Simulation summary

Task: estimate the optB88-vdW//rev-vdW-DF2 result for cyclo[CH(SiH)CHCHCHCH]* → (Cp)* + SiH* on the Si/Ti-terminated C54-TiSi2(131) surface (axes a < b < c) (remark: not checked against measurements).
Answer: reaction energy with each species adsorbed separately -1.07 eV

Q: What does rev-vdW-DF2 give for the reaction HCOOH* → HCOO* + H* on Ir(211) precovered with 1.6 acac per nm² (1.82 nm² cell, acac: acetylacetonate) (remark: not checked against measurements; the layer rearranges into a lower form than its reference; the layer has a lower arrangement that the search missed; the search may have missed a lower arrangement of the layer)?
A: The reaction energy with each species adsorbed separately is -1.26 eV.

Q: What does optB88-vdW//rev-vdW-DF2 give for the dissociation of adsorbed CH3N into adsorbed CH2N and H on Ni/Si-terminated NiSi(010) (b < a < c setting) (remark: not checked against measurements)?
A: The reaction energy with each species adsorbed separately is 0.48 eV.

Q: What does rev-vdW-DF2 give for the dissociation step SiH3CH3(a) → CH3(a) + SiH3(a) on the Si-terminated Mo3Si(110) slab with extra Si preadsorbed at an areal density of 8.9 nm⁻² (1.35 nm² cell) (remark: not checked against measurements)?
A: The reaction energy with each species adsorbed separately is -0.92 eV.

Task: estimate the optB88-vdW//rev-vdW-DF2 result for the reaction Al(Me-amd)Cl* → Al(Me-amd)* + Cl* on Al/Cu-terminated θ-CuAl2(101) (Me-amd: N,N'-dimethylacetamidinate) (remark: this method puts whole depositions too far uphill).
Answer: reaction energy with each species adsorbed separately 0.21 eV

Q: What does PBE0-D3(BJ) on r2SCAN+rVV10 geometries give for the reaction In-O + NH3 → In-NH2 + H-O of one molecule with one In-O bond in amorphous phase of In2O3 (at one 2.15 Å bond picked as typical, with the attacked In bonded to 5 O, and the leaving O to 4 In at angles of 99°, 102° and 107° to the bond) (remark: the same calculation in r2SCAN+rVV10 missed its lab check on reaction energies; a learned potential made the glass; other bonds change too; the search is unsure in glasses with a metal; the attacked bond doesn't fully break)?
A: The overall reaction energy from the free gas molecule and guest-free glass to the product (negative if downhill) is 1.13 eV.

Task: estimate the optB88-vdW//rev-vdW-DF2 result for *HN(CH3)2 → *N(CH3)2 + *H on NiAl(100) (Al-terminated) (remark: not checked against measurements).
Answer: reaction energy with each species adsorbed separately -0.70 eV

Q: What does HSE06-D3(BJ)//r2SCAN+rVV10 give for the reaction Zn(C2H5)2(g) → ZnC2H5* + C2H5* (dissociative adsorption; ZnC2H5 goes to the In rest atom and C2H5 to the In adatom) at an adatom and the nearest rest atom (bare In and bare In) on clean In-adatom InN(0001)-(2×2) surface (1.30 nm² cell) (remark: not checked against measurements)?
A: The energy of the product relative to the separated reactants is -1.87 eV.

Q: What does rev-vdW-DF2 give for the reaction Rh(cod)* + O* → Rh(cyclo[CH2CH2CHCHCH2CHCHCH])* + OH* on Rh(100) (cod: 1,5-cyclooctadiene) (remark: this method puts whole depositions too far uphill)?
A: The reaction energy with each species adsorbed separately is 0.03 eV.

Q: What does r2SCAN+rVV10 give for the reaction Sn-O + NH3 → Sn-NH2 + H-O of one molecule with one Sn-O bond in amorphous phase of ZnSnO3 (lowest found in a search over such bonds) (remark: this method missed its lab check on reaction energies; a learned potential made the glass; the search is unsure in glasses with a metal; may be too high, as the bonds picked for it gave no value; the attacked bond doesn't fully break; includes a lasting rearrangement of the glass)?
A: The overall reaction energy from the free gas molecule and guest-free glass to the product (negative if downhill) is 0.34 eV.

Q: What does r2SCAN on r2SCAN+rVV10 geometries give for the reaction Ga-O + NH3 → Ga-NH2 + H-O of one molecule with one Ga-O bond in amorphous phase of Ga2O3 (at one 1.88 Å bond picked as typical, with the attacked Ga bonded to 4 O, and the leaving O to 3 Ga at angles of 123° and 136° to the bond) (remark: the same calculation in r2SCAN+rVV10 missed its lab check on reaction energies; a learned potential made the glass; other bonds change too; the search is unsure in glasses with a metal; the attacked bond doesn't fully break)?
A: The overall reaction energy from the free gas molecule and guest-free glass to the product (negative if downhill) is 0.72 eV.

Q: What does optB88-vdW//rev-vdW-DF2 give for the reaction CH3C(O)O* + O* → CH2C(O)O* + OH* on the Pt(111) surface (remark: not checked against measurements)?
A: The reaction energy with each species adsorbed separately is 0.68 eV.

Task: estimate the rev-vdW-DF2//r2SCAN+rVV10 result for the reaction O-H* + SiH3(NiPr2) → O-SiH3* + HNiPr2 (first ligand exchange) on monoclinic ZrO2(001) hydroxylated to 7.5 bridging OH/nm² (1.07 nm² cell) (remark: not checked against measurements).
Answer: energy of reaction ΔEr at the most favourable site studied (reactants and products both separated) -0.87 eV

Q: What does optB88-vdW//rev-vdW-DF2 give for the Al(CH3)2ClI* → Al(CH3)2I* + Cl* step on the (001) face of Al/Cu-terminated η2-CuAl, indexed with b < c < a (remark: this method puts whole depositions too far uphill)?
A: The reaction energy with each species adsorbed separately is -0.19 eV.

Q: What does RPBE//r2SCAN+rVV10 give for the etch step (*Si)GeCl3 + *Ge-Cl → *Si + *Ge + GeCl4(g) (GeCl4 leaving, with a neighbour's Cl; once the site has reacted with 2 Cl2) on (2×1) Si0.5Ge0.5(100) with one chlorine atom chemisorbed on each atom of the surface dimers (at the Ge that starts bonded to Cl at 2.18, Cl at 2.18, Cl at 2.19, Cl at 2.78 and Si at 2.53 Å, whose 2.53 Å bond breaks, 1.22 nm² cell) (remark: not checked against measurements; includes the strain of a crowded layer; may include the relief of strain in an etched pit; one random arrangement of the alloy)?
A: The E(adsorbed products) − E(reactants), before desorption is -2.41 eV.

Q: What does optB88-vdW//rev-vdW-DF2 give for SiH4* → SiH3* + H* (MnP-type RhSi(011), b < a < c, Si-terminated, precovered with 15.2 Si nm⁻²) (1.58 nm² cell) (remark: not checked against measurements)?
A: The reaction energy with each species adsorbed separately is -0.84 eV.

Task: estimate the PBE0-D3(BJ) on r2SCAN+rVV10 geometries result for the reaction La-O + H2 → La-H + H-O of one molecule with one La-O bond in amorphous phase of La2O3 (at one 2.41 Å bond picked as typical, with the attacked La bonded to 7 O, and the leaving O to 3 La at angles of 104° and 122° to the bond) (remark: the same calculation in r2SCAN+rVV10 missed its lab check on reaction energies; a learned potential made the glass; other bonds change too; the search is unsure in glasses with a metal; the attacked bond doesn't fully break; includes a lasting rearrangement of the glass; the product is barely a minimum).
Answer: overall reaction energy from the free gas molecule and guest-free glass to the product (negative if downhill) 0.80 eV

Q: What does ωB97M-V//r2SCAN+rVV10 give for the reaction SiMe3Cl → SiMe3* + Cl* (dissociative adsorption) on bare HfO2(-111) slab of the monoclinic polymorph (1.31 nm² cell) (remark: not checked against measurements; the product has a lower form)?
A: The energy of the product relative to the separated reactants is -2.37 eV.

Task: estimate the r2SCAN+rVV10 result for the reaction F* + H* → HF(g) (recombinative desorption) at neighbouring atoms of two dimers in one row (Ge-F and Sn-H) on otherwise hydrogen-covered germanium (001)-(2×1) surface (2.56 nm² cell) (remark: not checked against measurements).
Answer: ΔE_rxn (separated products) 1.62 eV, E_rxn, adsorbed final state, no desorption 1.26 eV and energy of desorption of the gaseous product 0.36 eV

Task: estimate the rev-vdW-DF2 result for the reaction CNH2* → NH2* + C* on Al/Ru-terminated RuAl(110) (remark: not checked against measurements).
Answer: reaction energy with each species adsorbed separately 0.05 eV

Task: estimate the HSE06-D3(BJ)//r2SCAN+rVV10 with a ωB97M-V cluster correction result for the etch step (*Ge)2(*GeH)GeH + F2(g) → (*Ge)2(*GeH)GeF + HF(g) (F2 replacing H) on Ge(100)(2×1) with two H atoms per dimer (one on each Ge) (1.28 nm² cell) (remark: not checked against measurements; the molecule's second half may instead land elsewhere or escape).
Answer: final-state energy relative to the separated reactants (products still adsorbed) -6.24 eV and desorption energy E_des of the volatile product 0.17 eV

Q: What does rev-vdW-DF2 give for the reaction MoF2* + H* → MoF* + HF* on Mo/Si-terminated tetragonal MoSi2(110) (remark: this method puts whole depositions too far uphill)?
A: The reaction energy with each species adsorbed separately is 1.23 eV.

Q: What does HSE06-D3(BJ)//r2SCAN+rVV10 with a ωB97M-V cluster correction give for the reaction SnH3* + H* → SnH2* + H2(g) (elimination from an adsorbed fragment; the group's H leaves with the other site's H) at two bonded surface atoms (Si-SnH3 and Si-H) on silicon (110) passivated with hydrogen except at the sites involved (1.25 nm² cell) (remark: not checked against measurements; the path's product lies well above the lowest)?
A: The reaction energy to the separated products is 2.07 eV, the reaction energy to the bound products, pre-desorption is 1.95 eV and the volatile by-product desorption energy is 0.12 eV.

Task: estimate the PBE0-D3(BJ) on r2SCAN+rVV10 geometries result for the reaction Si-H + HBr → Si-Br + H2 of one molecule with one Si-H bond in amorphous silicon nitride with excess silicon and 13 at.% incorporated H (SiN:H, simulated as Si52N56H16) (at one 1.48 Å bond picked for a low transition state, with the attacked Si bonded to 1 H and 3 N, and the leaving H to 1 Si) (remark: the same calculation in r2SCAN+rVV10 missed its lab check on reaction energies; the glass is a bond-switching model).
Answer: reaction energy (relative to the gas-phase molecule and pristine glass, by-product in the gas phase, negative if exothermic) -0.75 eV